Simulation summary

| Crystal | Method | Sn-Si distance to the leaving ligand in the reactant [Å] | Total Wiberg-Mayer bond order to the leaving ligand | Relaxed force constant of the bond that breaks [N/m] | Bader charge on the leaving ligand in the reactant [e] | Electronic dissociation energy to unrelaxed fragments [kJ/mol] |
|---|---|---|---|---|---|---|
| the gas-phase reaction SnMe3(SiH3) → SnMe3 + SiH3 | PBE0-D3(BJ) | 2.573 | 0.94 | 133 | -0.13 | 286 |